Se (Pmma), -1.2% biaxial strain in the (100) plane by vdW-DF2 (remark: doubtful) -> mean Fermi speed 8.893 10⁵ m/s
rhombohedral GaAgOTe (R3m), at 2 GPa by LDA (remark: doubtful) -> mean Fermi speed 6.252 10⁵ m/s
hexagonal AlTl₃ (P6̄m2) by LDA -> mean Fermi speed 8.605 10⁵ m/s
tetragonal tin antimonide (P4/mmm), +1.5% uniaxial strain along [110], other dimensions held by r2SCAN (remark: doubtful) -> mean Fermi speed 11.98 10⁵ m/s, total energy per atom referenced to zero strain 1.820 meV atom⁻¹
Li2ScTa (Pmm2), +0.75% uniaxial strain along [100] by LDA -> mean Fermi speed 3.330 10⁵ m/s, total energy per atom referenced to zero strain 0.212 meV atom⁻¹, σ (uniaxial, tension positive) 0.701 GPa
hexagonal ZrHfN₂ (P6̄m2) by PBE (remark: doubtful) -> mean Fermi speed 4.638 10⁵ m/s
tetragonal AlCuCo (I4mm), on the lattice of CoAgAl by PBE -> mean Fermi speed 3.310 10⁵ m/s
L12 Au₃Pd (Pm3̄m) by PBE -> mean Fermi speed 8.035 10⁵ m/s, ħω_p (directional average) 6.866 eV, orientation-averaged ρλ product 9.997 10⁻¹⁶ Ω m²
cubic CdAu₃ (Pm3̄m), at 3 GPa by PBE (remark: doubtful) -> mean Fermi speed 11.26 10⁵ m/s
cubic Sn₂Au (Fm3̄m), on the lattice of IrSn2 by PBE (remark: doubtful) -> mean Fermi speed 9.632 10⁵ m/s
hexagonal CuAgCo₂ (P6̄m2), on the lattice of Co2AgAl by PBE -> mean Fermi speed 2.877 10⁵ m/s, spin polarisation of the electronic states near the Fermi level -71.29 %, max. atomic spin moment ms 1.725 μB, ħω_p (directional average) 6.158 eV, basal-plane Drude plasma energy ħω_p 6.420 eV, ωp ∥ c 5.599 eV
α-manganese telluride, +1% uniaxial strain along [1-100] by PBE -> mean Fermi speed 2.813 10⁵ m/s, max. atomic spin moment ms 3.865 μB, total energy per atom referenced to zero strain 0.240 meV atom⁻¹, σ (uniaxial, tension positive) 0.561 GPa; vs measured: unstrained MnTe (NiAs type, P63/mmc): ordered moment 5 μB (for Mn)
TiNbRu2 (Fm-3m), at 15 GPa by PBE -> mean Fermi speed 3.555 10⁵ m/s
CrB-type calcium monosilicide, at 2 GPa by LDA (remark: doubtful) -> mean Fermi speed 3.382 10⁵ m/s
tetragonal NbTiN₂ (P4/mmm), +2.4% biaxial strain in the (110) plane, other dimensions held by LDA (remark: doubtful) -> mean Fermi speed 7.270 10⁵ m/s
EuGe2 (P6/mmm), +3% biaxial strain in the (0001) plane, other dimensions held by LDA -> mean Fermi speed 3.021 10⁵ m/s, max. atomic spin moment ms 6.505 μB, total energy per atom referenced to zero strain 19.03 meV atom⁻¹, mean in-plane stress (negative in compression) 4.627 GPa
cubic AlCoMnSi (F4̄3m), +1.5% uniaxial strain along [111], other dimensions held by PBE -> mean Fermi speed 3.039 10⁵ m/s, total energy per atom referenced to zero strain 2.720 meV atom⁻¹, σ (uniaxial, tension positive) 5.020 GPa
L12 AgPt₃ (Pm3̄m) by r2SCAN (remark: doubtful) -> mean Fermi speed 4.134 10⁵ m/s
4H-silver, started as P63/mmc by revTPSS (remark: doubtful) -> mean Fermi speed 13.54 10⁵ m/s
rhombohedral antimony (R3̄m), -1.5% biaxial strain in the (0001) plane by revPBE+D3(BJ) -> mean Fermi speed 6.293 10⁵ m/s, total energy per atom referenced to zero strain 3.812 meV atom⁻¹, mean in-plane stress (negative in compression) -1.070 GPa
tetragonal ScBN₂ (P4/mmm) by WC -> mean Fermi speed 4.601 10⁵ m/s
cubic CdCu (Pm3̄m) by LDA (remark: doubtful) -> mean Fermi speed 13.64 10⁵ m/s
tetragonal SnNiCoSi (P4mm), -0.5% biaxial strain in the (001) plane by AM05 -> mean Fermi speed 3.342 10⁵ m/s, total energy per atom referenced to zero strain 0.385 meV atom⁻¹, mean in-plane stress (negative in compression) -0.651 GPa
B2 AlIr (Pm3̄m) by WC -> mean Fermi speed 4.520 10⁵ m/s, ħω_p (directional average) 4.394 eV, orientation-averaged ρλ product 22.78 10⁻¹⁶ Ω m²